First-principles data

Compound; Space group; expt.; Method; Calculated band gap Eg [eV]
Cs₄TlPb₂BiF₁₂; R-3, #148; -; PBE0; 5.35
Ca₁₀CoCr₉O₄₀; I-4m2, #119; -; r2SCAN+U; 0.99
SrCa₃Hf₄O₁₂; R3, #146; -; HSE06; 6.22
KGd₃S₄F₂; P-3m1, #164; -; HSE06; 3.00
potassium ferrite; C2/c, #15; -; r2SCAN+U; 2.80
Y₄BiSb₃; P6₃/mmc, #194; -; r²SCAN; 0.00
calcium pyroantimonate; Imma, #74; band gap = 3.6 eV (powder); HSE06; 3.85
zinc silicon nitride; P-4m2, #115; -; HSE06; 4.13
rubidium tetrabromozincate; P2₁/m, #11; -; r2SCANh; 5.04
Th2S3-type titanium(III) oxide; Pnma, #62; Ti2O3 (R-3c): band gap = 0.1 eV; r2SCAN+U; 0.88
Tl₂Sn₂S₅; C2/c, #15; band gap = 1.17 eV; r2SCAN+rVV10; 1.63
Na₆SrBr₈; Fm-3m, #225; -; HSE06; 5.50
R-niobium pentoxide; C2/m, #12; Nb2O5 (phase not stated): band gap = 3.4 eV (n-type); HSE06; 3.61
Li₂H₄TeO₆; C2/m, #12; -; optB88-vdW; 2.93
K₂Pb₂Te₃; C2/c, #15; -; HSE06; 1.17
Mg₂Sc₇InTiTe₁₄Se₂; R3m, #160; -; HSE06; 0.60